LAK on r2SCAN geometries gives an O atom (bonded to 2 In and 1 Ga; 3.46 Å from the defect) at an O vacancy (charge 0; the missing O was bonded to 2 In and 1 Zn; nearest metals In at 1.8 Å, Zn at 2.1 Å, In at 2.5 Å, Ga at 3.1 Å and Ga at 3.6 Å) in low-density non-crystalline InGaZnO4 (mass density 5.24 g/cm³) (remark: such values missed their lab check; a learned potential made the glass) a NQCC C_Q for ¹⁷O of 4.67 MHz.
r²SCAN predicts that an O atom (bonded to 3 In; to 3 In and 1 Ga without the defect; 3.32 Å from the defect) at an O vacancy holding one H (charge -1; as H on metal; the missing O was bonded to 3 In and 1 Ga; nearest metals Ga at 1.6 Å, In at 2.2 Å, In at 2.4 Å, In at 2.5 Å and Ga at 3.4 Å) in amorphous oxide with a metal composition of In:Ga:Zn = 2:1:2 (remark: such values missed their lab check; a learned potential made the glass; it may ionize in a larger cell; metals trap two of the electrons, and in HSE06 such forms are almost never as stable as charge +1; includes a lasting rearrangement of the glass) has a NQCC C_Q for ¹⁷O of 5.03 MHz and an asymmetry η_Q of the quadrupole coupling tensor of 0.13.